Simulation summary

Within optB88-vdW, B1 CaSe (uniaxial [111] strain of +0.5%) is found to have a mean atomic volume of 26.4 Å³ per atom.
Within PET-OMat-S (machine-learned potential), AgSr<sub>4</sub> (#221) is found to have a mean atomic volume of 49.5 Å³ per atom.
V2MoRh (P4/mmm) was studied in HSE06, where its mean atomic volume equals 13.7 Å³ per atom.
ZrTeHI (R3m) was studied in rVV10, where its mean atomic volume equals 23.5 Å³ per atom.